Simulation summary

Crystal & Symmetry & Theory & Result \\
\hline
In15Bi & P-6m2, No. 187 & DFT (r2SCAN) & average volume of indium atoms by Bader partitioning 26.6 Å³; average volume of bismuth atoms by Bader partitioning 31.8 Å³ \\
La2AuZn16 & R3m & DFT (r2SCAN) & average volume of lanthanum atoms by Bader partitioning 22.2 Å³; average volume of gold atoms by Bader partitioning 21.7 Å³; average volume of zinc atoms by Bader partitioning 15.4 Å³ \\
Ba2SeS & R3m & r2SCAN+rVV10 & average volume of barium atoms by Bader partitioning 28.6 Å³; average volume of selenium atoms by Bader partitioning 42.3 Å³; average volume of sulfur atoms by Bader partitioning 37.4 Å³ \\
SrCaGaSi & Amm2, No. 38 & DFT (r2SCAN) & average volume of strontium atoms by Bader partitioning 21.2 Å³; average volume of calcium atoms by Bader partitioning 16.5 Å³; average volume of gallium atoms by Bader partitioning 34.7 Å³; average volume of silicon atoms by Bader partitioning 36.8 Å³ \\
Sr3CaY3Se8 & R-3m, No. 166 & r2SCAN+rVV10 & average volume of strontium atoms by Bader partitioning 19.2 Å³; average volume of calcium atoms by Bader partitioning 13.4 Å³; average volume of yttrium atoms by Bader partitioning 15.6 Å³; average volume of selenium atoms by Bader partitioning 37.8 Å³ \\
LaCu2Sn & Pmmn, No. 59 & DFT (r2SCAN) & average volume of lanthanum atoms by Bader partitioning 23.5 Å³; average volume of copper atoms by Bader partitioning 17.4 Å³; average volume of tin atoms by Bader partitioning 25.8 Å³ \\
YRhBi & Pnma & DFT (r2SCAN) & average volume of yttrium atoms by Bader partitioning 16.2 Å³; average volume of rhodium atoms by Bader partitioning 24.2 Å³; average volume of bismuth atoms by Bader partitioning 26.9 Å³ \\
Ca2Au17 & R-3m & DFT (r2SCAN) & average volume of calcium atoms by Bader partitioning 14.6 Å³; average volume of gold atoms by Bader partitioning 20.2 Å³ \\
Ca3YRh8 & R3m, No. 160 & DFT (r2SCAN) & average volume of calcium atoms by Bader partitioning 12.5 Å³; average volume of yttrium atoms by Bader partitioning 14.8 Å³; average volume of rhodium atoms by Bader partitioning 19.8 Å³ \\
Ba2SrMgIn2 & Pmc21, No. 26 & DFT (r2SCAN) & average volume of barium atoms by Bader partitioning 35.6 Å³; average volume of strontium atoms by Bader partitioning 23.8 Å³; average volume of magnesium atoms by Bader partitioning 14.9 Å³; average volume of indium atoms by Bader partitioning 58.1 Å³ \\
K2Sb4O7 & C2/c, No. 15 & DFT (r2SCAN) & average volume of potassium atoms by Bader partitioning 19.8 Å³; average volume of antimony atoms by Bader partitioning 26.8 Å³; average volume of oxygen atoms by Bader partitioning 16.5 Å³ \\
Ti2VS6 & P-1, No. 2 & r2SCAN+rVV10 & average volume of titanium atoms by Bader partitioning 8.6 Å³; average volume of vanadium atoms by Bader partitioning 8.8 Å³; average volume of sulfur atoms by Bader partitioning 23.9 Å³ \\
Li4PbPdO6 & C2, No. 5 & DFT (r2SCAN) & average volume of lithium atoms by Bader partitioning 3.1 Å³; average volume of lead atoms by Bader partitioning 13.5 Å³; average volume of palladium atoms by Bader partitioning 10.6 Å³; average volume of oxygen atoms by Bader partitioning 14.0 Å³ \\
Ta2WS6 & C2/m, No. 12 & r2SCAN+rVV10 & average volume of tantalum atoms by Bader partitioning 11.7 Å³; average volume of tungsten atoms by Bader partitioning 13.6 Å³; average volume of sulfur atoms by Bader partitioning 23.1 Å³ \\
Ba2Au2SbAs & P-6m2, No. 187 & r2SCAN+rVV10 & average volume of barium atoms by Bader partitioning 26.8 Å³; average volume of gold atoms by Bader partitioning 29.0 Å³; average volume of antimony atoms by Bader partitioning 32.7 Å³; average volume of arsenic atoms by Bader partitioning 29.0 Å³ \\
LaRu2SnP & P4/nmm, No. 129 & DFT (r2SCAN) & average volume of lanthanum atoms by Bader partitioning 20.3 Å³; average volume of ruthenium atoms by Bader partitioning 18.9 Å³; average volume of tin atoms by Bader partitioning 19.9 Å³; average volume of phosphorus atoms by Bader partitioning 15.9 Å³ \\